First-principles data

bixbyite In2O3 (Ia-3), Ir on In's site, charge +3, spin 3/2, on the In site with 6 O at a mean 2.18 Å, about S6 symmetry, nucleus: In with 6 O at 2.16 to 2.24 Å, 5.08 Å from the atom with the most spin, mean of 6 alike
functional: HSE06
indium-115 quadrupole coupling constant eQV_zz/h: 158 MHz
asymmetry of the EFG tensor: 0.30
spin density integrated over the atom's Voronoi cell: 0.000 electrons

[Al(C10H13N2O8)(H2O)](aq), octahedral, singlet, ligand bound by 2 amine N and 3 carboxyl O, protonated at carboxyl O; ligand, in any protonation state: ethylenediaminetetraacetate
functional: ωB97M-V/SMD//B3LYP-D4 with no outer waters
IAO charge on Al: 1.38 e
intrinsic atomic orbital charge on the ethylenediaminetetraacetate ligand: -1.53 e
IAO fragment charge of coordinated H2O: 0.14 e
q_IAO(most positive H): 0.443 e

bare RuAl(110) surface, ordered monolayer of the carboxylic acid C12H22O2 (R-COOH → RCOO* + ½ H2, R = undec-10-enyl), 2-molecule cell, 5.32 molecules/nm²
functional: r2SCAN+rVV10 on rev-vdW-DF2 geometries
remark: not checked against measurements; r2SCAN+rVV10's magnetism here may be an artefact
monolayer formation energy per molecule from the uncoated substrate and the vapor (negative values favorable): -2.29 eV
substrate workfunction (WF) before SAM deposition: 4.81 eV

low-cristobalite SiO2 (101) facet terminated by single silanols at 4.9/nm², C atom (in C4H10GaO3; bonded to 2 H, C and Ga) of the adsorbed product of the step O-GaEt2* + O3 → O-GaEt(OOOEt)* (earlier: GaEt3 binds at O-H and loses Et as C2H6), surface coverage 0.61 nm⁻²
functional: r2SCAN+rVV10
remark: the product may have lower forms
d(C–H): 1.09 Å
bond length d(C-C): 1.53 Å
d(C–Ga): 1.94 Å
z − z(top heavy atom of the adsorbate-free surface): 2.3 Å

a-InGaO (In:Ga = 1:5), O atom (bonded to 1 In and 2 Ga; 3.89 Å from the defect) at an O vacancy (charge 0; the missing O was bonded to 1 In and 2 Ga; nearest metals Ga at 1.5 Å, In at 1.8 Å, Ga at 2.3 Å, Ga at 3.2 Å and Ga at 3.4 Å)
functional: LAK on r2SCAN geometries
remark: such values missed their lab check; a learned potential made the glass; the sign means little, as η is near 1
C_Q (e²qQ/h) of ¹⁷O: -4.73 MHz

a-InGaZnO (In:Ga:Zn = 2:1:1), nearest metal to an H on metal at an O vacancy holding one H (charge +1)
functional: r2SCAN ΔSCF
remark: not checked against measurements; a learned potential made the glass; without the cell's charged background, about 0.2 eV higher per unit of positive charge; some sites include a lasting rearrangement of the glass
Zn 2p binding energy minus its mean value in the defect-free film (minimum over 7 Zn sites): 0.18 eV
highest zinc 2p binding-energy shift among the 7 sites occupied by zinc, with that element's mean in the defect-free film taken as zero: 0.83 eV
Zn 2p core-level binding energy shift relative to the Zn average in the defect-free film, averaged over the 4 sites bonded to 3 O and 1 H: 0.45 eV
Zn 2p core-level binding energy shift relative to the Zn average in the defect-free film, averaged over the 3 sites bonded to 4 O and 1 H: 0.38 eV

amorphous Hf2Si2O5N2, one H2O molecule, at one cell's bottleneck, centred 1.69 Å from the nearest atom of the undisturbed glass, closest contact H to O 1.40 Å, at the transition state
functional: r2SCAN+rVV10
remark: a learned potential made the glass; bonds of the glass change; for the intact gas, which may also react with the glass; the gas reacts beyond the saddle; a lower path may be missing
highest harmonic frequency of the guest (host atoms fixed): 2440 cm^-1
ω_harm of the guest (2nd highest mode, fixed host): 2080 cm^-1
ω_harm of the guest (3rd highest mode, fixed host): 1550 cm^-1
4th highest harmonic frequency of the guest (host atoms fixed): 1370 cm^-1
5th highest harmonic frequency of the guest (host atoms fixed): 1210 cm^-1
6th highest harmonic frequency of the guest (host atoms fixed): 870 cm^-1

pristine Rh(111), ordered monolayer of the phosphonic acid C11H25O3P (R-PO(OH)2 → RPO3H* + ½ H2, R = undecyl), 1-molecule cell, 3.22 molecules/nm²
functional: BEEF-vdW on rev-vdW-DF2 geometries
remark: this kind of calculation missed its lab check; such changes were mostly too negative
ΔΦ: -1.13 eV

MoBr4 on the Si-terminated (110) surface of Mo5Si3
functional: optB88-vdW//rev-vdW-DF2
remark: the same calculation in rev-vdW-DF2 missed its lab check on binding energies; some starts fell apart, so it may be short-lived
ΔG_ads (harmonic approximation, 200 °C, 10 Pa): -1.67 eV
ΔG_ads (harmonic approximation, 300 °C, 10 Pa): -1.38 eV
ΔG_ads (harmonic approximation, 400 °C, 10 Pa): -1.10 eV

a-InZnO (In:Zn = 1:2), Zn atom (bonded to 5 O; 2.71 Å from the defect) at interstitial H (charge +1; as a hydroxyl; nearest metals Zn at 2.5 Å, Zn at 2.5 Å, Zn at 2.7 Å, Zn at 2.7 Å and In at 2.8 Å)
functional: HSE06 on r2SCAN geometries
remark: such values missed their lab check; a learned potential made the glass
⁶⁷Zn quadrupolar coupling constant C_Q: 24.6 MHz

amorphous In-Ga oxide (In:Ga = 1:2), Ga atom (neighbours O at 1.81, 1.89 and 1.92 Å; H at 1.54 Å; nearest metal Ga at 2.93 Å; 1.54 Å from the defect) at an O vacancy with two H 3.5 and 4.1 Å away (charge 0; as two H on metals; the missing O was bonded to 1 In and 2 Ga; the metals nearest to the vacant site are Ga at 2.0 Å, In at 2.0 Å, Ga at 2.3 Å, In at 3.0 Å and In at 3.5 Å)
functional: r2SCAN
remark: such values missed their lab check; a learned potential made the glass
quadrupole interaction constant C_Q of the ⁷¹Ga nucleus: -22.7 MHz
asymmetry ηQ of the quadrupole coupling tensor: 0.81

the intermediate in the aqueous cleavage of the Si-O bond of Si(C(CH3)3)(OH)2-OSiH3 (a cluster model of a low-k film or a silane's monolayer) by HF2⁻, 3 further explicit waters, etchant at 1 mol/L, associative path; at this point: adduct
functional: B3LYP-D4/C-PCM
internuclear distance of the scissile Si–O bond to the leaving group: 1.733 Å
Si–F distance to the incoming group: 1.834 Å
entering group–reaction centre–leaving group bond angle: 170 degrees

HfZrO4 (hafnium zirconium oxide) (Pc, no. 7), W–Sr complex (W_{Hf}–Sr_{Hf}), ordered phase of the alloy, minimum-energy defect configuration at each q
functional: HSE06
remark: the supercell may bias an open shell's anisotropy; not checked against measurements
lowest principal value of the force dipole tensor at defect charge q = -2, Fermi level at the top of the valence band (positive when it dilates the crystal): 10.6 eV
intermediate principal value of the force dipole tensor (elastic dipole, positive for dilation of the crystal) in the -2 charge state, EF at the valence band top: 17.5 eV
largest principal value of the elastic dipole tensor in charge state -2 with the Fermi level at the VBM (positive for lattice expansion): 23.1 eV

diamond-cubic Ge, P–Bi complex (P_{Ge}–Bi_{Ge}), at the measured lattice, charge 0, atom: P with 3 Ge at 2.36 Å, part of the defect
functional: r2SCAN
ground-state partial charge on phosphorus from Bader analysis: -0.61 e

W (Im-3m, no. 229), ordered alloy with Zn substituting for 1 of 16 W atoms, neutral W15Zn supercell, space group Pm-3m, uniaxial tension along [100], transverse stresses relaxed
functional: r2SCAN
length of the most stretched W–W bond at 0% tensile strain: 3.176 Å
length of the most stretched W–W bond at 1% tensile strain: 3.210 Å
length of the most stretched W–W bond at 2.5% tensile strain: 3.263 Å
length of the most stretched W–W bond at 5% tensile strain: 3.351 Å
length of the most stretched W–W bond at 7.5% tensile strain: 3.440 Å
length of the most stretched W–W bond at 10% tensile strain: 3.528 Å

β-SiC, Ag replacing Si (Ag_{Si}), net magnetization 2 μB (q = -1), 1 μB (q = -2)
functional: DD-r2SCAN
remark: the spin is unsure; from an extrapolated curve; such barriers missed their lab check, and real ones can be far lower
classical electron-capture energy barrier from the crossing of the configuration-coordinate curves, initial charge -1: 0.01 eV